DFT results

PBEsol run on rhombohedral MoSi4C5 (R3m), neutral C vacancy (V_C) (site 4 of 5), calculated in a cell of 40 atoms finished: density of states within about 0.4 eV of the Fermi level = 0.263 states/eV per atom
r2SCAN+D3(BJ) run on trigonal ordered Bi2Se0.5S0.5 (P-3m1) finished: density of states within about 0.4 eV of the Fermi level = 0.403 states/eV per atom
PBE run on trigonal GaAl3N3P (P3m1), neutral Al on the Ga site (Al_Ga), calculated in a cell of 32 atoms finished: density of states within about 0.4 eV of the Fermi level = 0.064 states/eV per atom
LAK run on orthorhombic PtPd3Ge4 (Cmc21) finished: density of states within about 0.4 eV of the Fermi level = 0.263 states/eV per atom
r²SCAN run on tetragonal LaSbTe (P4/nmm), neutral La vacancy (V_La), calculated in a cell of 24 atoms (remark: doubtful) finished: density of states within about 0.4 eV of the Fermi level = 0.498 states/eV per atom
PBE run on trigonal TiMo3CN3 (P3m1) finished: density of states within about 0.4 eV of the Fermi level = 0.333 states/eV per atom
PBEsol run on WGeSi (I4mm), Mo substituting for W, 1 in 9 finished: density of states within about 0.4 eV of the Fermi level = 0.196 states/eV per atom
LDA run on AuAg3 (P-6m2) finished: density of states within about 0.4 eV of the Fermi level = 0.273 states/eV per atom